TiPd6Te (P4/mmm)
functional: r2SCAN
remark: metallic, and in good metals electrons carry most of the heat
K/μ: 3.43
longitudinal speed of sound: 4.51 km s⁻¹
transverse wave speed cT: 2.07 km s⁻¹
average sound velocity: 2.33 km s⁻¹
Debye temperature: 276 K
lower limit of lattice thermal conductivity: 0.76 W/m-K